First-principles data

| Formula | Symmetry | Case | Functional | Work function [eV] | expt. |
|---|---|---|---|---|---|
| RhRuO4 | Cmmm, orthorhombic | (100) surface | DFT-r2SCAN | 5.83 | - |
| Nb5GaSn2 | I4/mcm, tetragonal | (100) surface | DFT-r2SCAN | 4.31 | - |
| TiRe | Pm-3m | (221) surface | DFT-r2SCAN | 4.21 | - |
| Ti3Ge | I-4, tetragonal | (100) surface | r2SCAN+rVV10 | 3.89 | - |
| Ca3CuAg | P2_1/m, monoclinic | (100) surface | DFT-r2SCAN | 2.96 | - |
| Y5Ir3 | P4/ncc, tetragonal | (301) surface | DFT-r2SCAN | 3.10 | - |
| Mg | P4132 | (100) surface | r2SCAN+rVV10 | 3.71 | Mg (P63/mmc): work function 3.65 eV (polycrystal, preferred literature value) |
| V4Al5 | C2/m, monoclinic | (40-3) surface | DFT-r2SCAN | 4.35 | - |
| Y2Ir2Ga | Immm, orthorhombic | (112) surface | DFT-r2SCAN | 3.52 | - |
| CaMgAl | Imma | (031) surface | DFT-r2SCAN | 3.18 | - |
| TaPd8 | I4/mmm, tetragonal | (110) surface | DFT-r2SCAN | 4.75 | - |
| antiperovskite Ba3SnO | Pm-3m, cubic | (211) surface | r2SCAN+rVV10 | 2.15 | - |